Simulation summary

DFT (r2SCAN) run on Ba3 Se1 Te2 (Immm) finished: formation enthalpy = -2.20 eV atom⁻¹
DFT-PBEsol run on half-Heusler NbIrGe finished: electron effective mass m* = 0.22 m_0